DFT results

1. GaAlB$_{2}$As$_{4}$ [Pmm2]: DFT (LDA) CBM effective mass 0.30 m₀
2. hafnium tin sulfide (HfSnS$_{4}$) [P3m1]: GLLB-SC CBM effective mass 0.59 m₀
3. indium gallium scandium nitride (In$_{2}$Ga$_{3}$ScN$_{6}$) [P3m1]: RPBE CBM effective mass 0.16 m₀
4. LiInO$_{2}$ (lithium indium oxide) [R$\bar{3}$m]: DFT (LDA) CBM effective mass 0.34 m₀
5. magnesium cadmium zinc telluride (MgCd$_{2}$ZnTe$_{4}$) [Cm]: DFT-PBEsol CBM effective mass 0.09 m₀
6. ScBi2GaO6 [R-3]: DFT-PBEsol (remark: doubtful) CBM effective mass 0.53 m₀
7. orthorhombic zinc silicon nitride [Pna2$_{1}$], +0.75% uniaxial deformation along [100]: DFT-PBEsol CBM effective mass 0.33 m₀
8. Cs$_{2}$TiGe$_{3}$O$_{9}$ [P6$_{3}$/m], under biaxial strain of -1.5% in the (0001) plane: DFT-PBE CBM effective mass 0.88 m₀
9. rock-salt RbI [Fm-3m], at 3 GPa: DFT-PBEsol CBM effective mass 0.29 m₀ [observed: RbI (Fm-3m) at ambient pressure: electron mass 0.72 m_e (polaron mass, low temperature, cyclotron resonance)]
10. Pb3HfTi2O9 [Pm]: DFT-PBEsol (remark: doubtful) CBM effective mass 1.04 m₀
11. Ba$_{4}$Hf$_{2}$ZrTiO$_{12}$ [I4mm]: revPBE CBM effective mass 0.77 m₀
12. potassium magnesium antimonide (KMgSb) [P4/nmm], under biaxial strain of -1.5% in the (001) plane: DFT-PBEsol CBM effective mass 0.29 m₀
13. lithium gallium aluminum oxide (Li$_{2}$GaAlO$_{4}$) [C2/m], biaxially strained by +3% in the (010) plane, cell otherwise fixed: DFT-PBE CBM effective mass 0.43 m₀
14. zirconium tungsten oxide (ZrWO$_{5}$) [I4mm]: DFT-PBE CBM effective mass 0.45 m₀
15. wolframite-type scandium niobate, under biaxial strain of +2% in the (001) plane: DFT-PBEsol CBM effective mass 1.67 m₀
16. SnSi4C5 [P3m1], -0.75% biaxial strain in the (0001) plane: DFT (r2SCAN) CBM effective mass 0.33 m₀
17. monoclinic InGaO$_{3}$ [C2/m], at p = 5 GPa: DFT-PBE CBM effective mass 0.21 m₀
18. Li2TaNbO6 [R3]: DFT-PBE (remark: doubtful) CBM effective mass 3.24 m₀
19. aluminum indium gallium oxide (Al$_{2}$InGaO$_{6}$) [R3], under biaxial strain of -1% in the (0001) plane: DFT-PBE CBM effective mass 0.30 m₀
20. Ge$_{3}$Si$_{3}$N$_{8}$ [Pm], under biaxial strain of +2.4% in the (100) plane: PBE+D3(BJ) CBM effective mass 0.37 m₀
21. lead tin sulfide (Pb$_{2}$SnS$_{4}$) [Ama2]: DFT-PBE (remark: doubtful) CBM effective mass 0.80 m₀
22. CSi$_{5}$N$_{8}$ [I$\bar{4}$]: DFT-PBEsol CBM effective mass 0.55 m₀
23. Li2BaTa2O7 [I4/mmm], -0.75% uniaxial strain along [110]: SCAN CBM effective mass 0.44 m₀
24. copper indium scandium oxide (Cu$_{2}$InScO$_{4}$) [C2/m]: DFT-PBEsol CBM effective mass 0.52 m₀
25. Zn$_{2}$SSe [P3m1]: DFT-PBEsol CBM effective mass 0.13 m₀
26. litharge (lead monoxide), under biaxial strain of +1.5% in the (001) plane: DFT (LDA) CBM effective mass 0.28 m₀
27. WO3 [Im-3], +3.6% shear strain between [001] and [110]: DFT-PBE (remark: doubtful) CBM effective mass 0.24 m₀ [observed: unstrained WO3 (P21/c): electron mass 0.9 m_e (298 K, approximate value)]
28. Sn2S3Se [P3m1], -0.5% biaxial strain in the (0001) plane: optB88-vdW CBM effective mass 0.35 m₀
29. W$_{2}$Mo$_{2}$S$_{3}$Se$_{5}$ [Cm], under biaxial strain of +1% in the (100) plane: PBE+D3(BJ) (remark: doubtful) CBM effective mass 0.57 m₀
30. indium aluminum antimonide (InAlSb$_{2}$) [P$\bar{4}$m2]: DFT-PBEsol CBM effective mass 0.04 m₀
31. SrSnO$_{3}$ (strontium stannate) [R$\bar{3}$], using the CdSnO$_{3}$ cell parameters: DFT-PBE CBM effective mass 0.36 m₀
32. Zn$_{2}$SO$_{4}$ [P2/c], biaxially strained by +1.5% in the (001) plane, cell otherwise fixed: DFT (LDA) CBM effective mass 0.39 m₀